DFT results

compound	symmetry	theory	remark	formation energy [eV per atom]
BaO₆PbTa₂	P4/mmm, No. 123	HSE06 hybrid DFT	doubtful: it includes the strain energy of another functional's geometry	-2.5